Within r2SCAN, MgCdPt4Ga2 (Cmmm) (remark: doubtful: the cell and its end members may not have kept one structure) is found to have a ΔE_mix vs. I4/mmm MgPt2Ga and I4/mmm CdPt2Ga of 4.850 meV/atom.